Calculated properties

HSE06 with spin-orbit coupling run on cubic Hg4PoTe3 [P-43m] finished: Weyl node separation (nodes closest to EF, HSE06) = 0.00 Å⁻¹, log₁₀ of the HSE06 free-electron density n (cm⁻³) at 300 K = 18.4